Simulation summary

Formula, Symmetry, System, Theory, Result, experiment
Nb₂TiN₃, P3̄m1, -, PET-OMat-S (machine-learned potential), lowest optical phonon at the zone centre (negative if imaginary) 82.15 cm⁻¹, -
α-PbF2, Pnma, +3.6% biaxial strain in the (001) plane, GGA-PBEsol, lowest optical phonon at the zone centre (negative if imaginary) 28.44 cm⁻¹; mean electronic relative permittivity 3.617; long-wavelength refractive index (mean over directions) 1.902, "unstrained PbF2 (Pnma): refractive index = 1.847 (at 589 nm, cation coordination 9, mean if anisotropic); unstrained PbF2 (phase not stated): electronic permittivity = 3.08"
SnTi₂Sr₃O₉, P4/mmm, -, MACE-MPA-0 (machine-learned potential), lowest optical phonon at the zone centre (negative if imaginary) -166.7 cm⁻¹, -
NbHfC₂, P4/mmm, "(001) in-plane biaxial strain of +4.5%, no out-of-plane cell relaxation", GGA-PBEsol, lowest optical phonon at the zone centre (negative if imaginary) 157.2 cm⁻¹, -
Ni3Ag2Cu7, P-4m2, -, PET-OMat-S (machine-learned potential), lowest optical phonon at the zone centre (negative if imaginary) 78.69 cm⁻¹, -
AlRe₂, I4/mmm, -, PET-OMAD-S (machine-learned potential), lowest optical phonon at the zone centre (negative if imaginary) 196.6 cm⁻¹, -
LaAsO₄, I4₁/amd, -, DFT-LDA, lowest optical phonon at the zone centre (negative if imaginary) 74.08 cm⁻¹; mean electronic relative permittivity 3.689; long-wavelength refractive index (mean over directions) 1.921; birefringence (extraordinary less ordinary index) 0.103, -
B2PN, P-4m2, -, r2SCAN meta-GGA, lowest optical phonon at the zone centre (negative if imaginary) 426.1 cm⁻¹, -
ordered GaP₀.₅As₀.₅, Pmn2₁, -, GGA-PBEsol, lowest optical phonon at the zone centre (negative if imaginary) 72.79 cm⁻¹, -
Hg₃ZnS₃Te, Pmm2, -, MACE-MPA-0 (machine-learned potential), lowest optical phonon at the zone centre (negative if imaginary) -140.1 cm⁻¹, -
ordered Ge₀.₇₅Si₀.₂₅, P3m1, (0001) in-plane biaxial strain of -0.75%, GGA-PBEsol, lowest optical phonon at the zone centre (negative if imaginary) 49.37 cm⁻¹, -
zinc-blende GaN, F4̄3m, (001) in-plane biaxial strain of +2.4%, GGA-PBEsol, lowest optical phonon at the zone centre (negative if imaginary) 507.6 cm⁻¹; mean electronic relative permittivity 6.114, "unstrained GaN (zinc blende, F-43m): electronic permittivity = 5.35 (single crystal, 300 K)"